DFT results

At the r2SCAN+rVV10 on rescaled rev-vdW-DF2 geometries level, Pt substituting for one Zr atom at a depth of 1.1 Å in Si-terminated ZrSi2(021) (c shortest, b longest axis (c < a < b)) (remark: the same calculation in rev-vdW-DF2 missed its lab check on pure metals) shows a substitution energy (Pt taken from solid Pt, Zr returned to solid Zr) of 1.49 eV and a segregation energy (from the like site 4.6 Å deep, negative if this site is favored) of -1.40 eV.

At the RPBE on rescaled rev-vdW-DF2 geometries level, a single Sn dopant replacing a host atom 2.3 Å under the Ru(10-11) surface (remark: the same calculation in rev-vdW-DF2 missed its lab check on pure metals) shows a substitution energy (Sn taken from solid α-Sn, Ru returned to solid Ru) of 1.04 eV and a segregation energy (from the like site 4.4 Å deep, negative if this site is favored) of 0.24 eV.

At the rev-vdW-DF2 level, Br substituting for one Ni atom at a depth of 4.3 Å in Al-terminated NiAl(100) (remark: this method missed its lab check on pure metals; the clean slab may be magnetic; run without spin, though it may be magnetic) shows a substitution energy (Br taken from gaseous HBr minus ½ H2, Ni returned to ferromagnetic solid Ni) of 4.60 eV.

At the RPBE on rescaled rev-vdW-DF2 geometries level, Ir in place of one Si atom 0.6 Å below the Co/Si-terminated CoSi(100) surface (remark: the same calculation in rev-vdW-DF2 missed its lab check on pure metals; the clean slab may be magnetic) shows a substitution energy (Ir taken from solid Ir, Si returned to solid Si) of 1.76 eV.

At the r2SCAN+rVV10 on rescaled rev-vdW-DF2 geometries level, the Si-terminated C49-TiSi2(021) surface with one Si atom of its top plane replaced by Sn (b the longest axis and a the shortest) (remark: the same calculation in rev-vdW-DF2 missed its lab check on pure metals; the real surface would probably be partly covered by its own adatoms) shows a substitution energy (Sn taken from solid α-Sn, Si returned to solid Si) of -0.26 eV and a segregation energy (from the like site 5.4 Å deep, negative if this site is favored) of -1.84 eV.

According to rev-vdW-DF2, Mg in place of one Sc atom in the top plane of the Sc-terminated ScSi(010) surface (axes c < a < b) (remark: this method missed its lab check on pure metals) has a substitution energy (Mg taken from solid Mg, Sc returned to solid Sc) of 1.18 eV.

At the r2SCAN+rVV10 on rescaled rev-vdW-DF2 geometries level, Cu in place of one Ti atom 0.8 Å below the Si/Ti-terminated TiSi(210) surface (axes b < c < a) (remark: the same calculation in rev-vdW-DF2 missed its lab check on pure metals) shows a substitution energy (Cu taken from solid Cu, Ti returned to solid Ti) of 2.24 eV and a segregation energy (from the like site 5.1 Å deep, negative if this site is favored) of -0.87 eV.